DFT results

Q: What does SevenNet-l3i5 (machine-learned potential) give for S incorporated on the O sublattice (S_O) (site 4 of 4) in lanthanum bismuth oxide LaBiO4 (P21/c) (1 out of 16)?
A: The substitutional energy is 1.89 eV.

Q: What does HSE06 hybrid DFT give for the (11-20) facet of rhodium aluminum sulfide RhAl3S6 (R-3) (6.0 Å thin film)?
A: The theoretical band gap is 1.36 eV.

Q: What does vdW-DF give for Cu4Al intermetallic (C2/m)?
A: The electronic DOS in a window of about ±0.4 eV centered on the Fermi energy is 0.302 states/eV per atom.

Q: What does HSE06 hybrid DFT give for the (100) surface of Cs2SnCl4Br2 (I4/mmm) (11.3 Å film)?
A: The theoretical band gap is 3.61 eV.

Q: What does BLYP give for a (0001)-oriented film of MgAg3 intermetallic (thickness of about 7 Å, with substitution of the outermost Ag by Cu)?
A: The E_vac − EF is 3.42 eV.

Task: estimate the HSE06 hybrid DFT result for LiFeHf2O6 (R3).
Answer: net magnetization 0.50 μ_B/atom

Task: estimate the DFT-LDA result for the hafnium nickel germanide HfNiGe (P63mc).
Answer: theoretical band gap 0.00 eV

Task: estimate the r2SCAN meta-GGA result for the (11-20) facet of Sc4Pd2AuIn intermetallic (R-3m) (7.1 Å thin film).
Answer: nearest-neighbor distance averaged over all atoms 2.795 Å, extent of the slab's atomic coordinates along the surface normal 5.661 Å and smallest interatomic separation 2.635 Å

Task: estimate the SevenNet-0 (machine-learned potential) result for the (1 0 0) facet of BaLi2GeO4 (I-42m) (13.4 Å thin film).
Answer: surface energy γ 0.76 J/m2

Q: What does r2SCAN meta-GGA give for a neutral interstitial Kr atom (Kr_i) in MgY2Pd3Al4 intermetallic (P-4m2) (30-site supercell)?
A: The largest atomic shift in the host crystal is 1.719 Å.

Q: What does HSE06 hybrid DFT give for the cesium lead tin telluride Cs2PbSn2Te4 (C2/m)?
A: The cell volume per atom is 40.9 Å3/atom.

Q: What does BLYP give for Sc6PtCu5 intermetallic (Cmmm) (remark: doubtful: it includes the strain energy of another functional's geometry)?
A: The formation energy is -0.53 eV atom⁻¹.

Task: estimate the DFT (PBEsol) result for Hf incorporated on the W sublattice (Hf_W) in χ-Co3W (1 out of 6).
Answer: electronic DOS in a window of about ±0.4 eV centered on the Fermi energy 0.892 states/eV per atom and spin polarization near the Fermi level -2.79 %

Q: What does DFT (PBEsol) give for a neutral Ni-on-S antisite (Ni_S) (next to 4 Co) in cobalt nickel vanadium sulfide Co4NiVS8 (R3m) (28-site supercell)?
A: The avg. 1NN radial relaxation around the defect (+ outward, − inward) is 0.060 Å and the largest atomic shift in the host crystal is 0.075 Å.

Task: estimate the r2SCAN meta-GGA result for a neutral vacant Cs site (Va_Cs) in cesium iron sulfide CsFe2S3 (C2/m) (24-site supercell, all Δμ = 0 relative to the elemental phases) (remark: doubtful: it includes the strain energy of another functional's geometry).
Answer: formation enthalpy 3.81 eV

Task: estimate the BLYP result for a neutral C vacancy (next to 3 Nb and 3 Ta) in TiTa2NbC3 (R3m) (28-atom cell, from the pure elements) (remark: doubtful: it includes the strain energy of another functional's geometry).
Answer: formation enthalpy 1.76 eV